Measurements on Sn3N4 (γ, spinel, Fd-3m) find a band gap of 1.55 eV. Within DFT (PBEsol), beta-tin nitride in P6_3/m (remark: doubtful: the gap is so narrow that the bands may be crossed or inverted) is found to have a theoretical VBM–CBM gap of 0.11 eV.
Within DFT (PBEsol), VCoSi in F-43m (under biaxial strain of +1% in the (001) plane) is found to have an elastic strain energy of 2.969 meV per atom and an average in-plane stress (tensile positive) of 3.667 GPa.
Zr3CN2 in P-3m1 was studied in MACE-MPA-0 (machine-learned potential), where its bulk modulus B0 equals 259 GPa.
Within DFT (PBE), CaMgAsI in Pmm2 is found to have a min. optical phonon freq. at Γ (imag. as negative) of 39.42 cm^-1, a relative permittivity εr (electronic contribution, averaged over directions) of 5.350 and a directionally averaged long-wavelength refractive index of 2.313.
Within DFT (PBE), B2 TaRu in Pm-3m (remark: doubtful: it includes the strain energy of another functional's geometry) is found to have an energy relative to the P4/mmm phase of 34.83 meV per atom.
CaIn2Si2O8 in P-3c1 was studied in PBEsol0, where its theoretical minimum direct band gap equals 5.121 eV.
Within GFN1-xTB (tight binding), NiNb2S5 in Cmcm (remark: doubtful: it relaxed to a cell whose proportions differ from the given one's by over 8%) is found to have a density of states within about 0.4 eV of the Fermi energy of 0.874 states/eV per atom.
Within DFT (PBEsol), an ultrathin sheet of CuSnO2 (remark: doubtful) is found to have a density of states within about 0.2 eV of the Fermi energy of 0.239 states/eV per atom.
Within HSE06@PBE, ordered In0.4Ga0.6P0.6As0.4 in Cm (under biaxial strain of -2.25% in the (100) plane) is found to have a theoretical minimum direct band gap of 1.282 eV.
Within TPSS, SrAl2TiO6 in P4/mmm (with the lattice vectors of SrAl2HfO6) is found to have a theoretical VBM–CBM gap of 0.41 eV.
GaAl2BN4 in P-6m2 was studied in MACE-MPA-0+D3(BJ) (machine-learned potential) (remark: doubtful: it relaxed to a cell whose proportions differ from the given one's by over 8%), where its bulk modulus B0 equals 82 GPa.
Within Tersoff (force field), 4H-silicon carbide in P6_3mc (under biaxial strain of +0.8% in the (0001) plane) is found to have an elastic strain energy of 2.412 meV per atom and an average in-plane stress (tensile positive) of 4.718 GPa.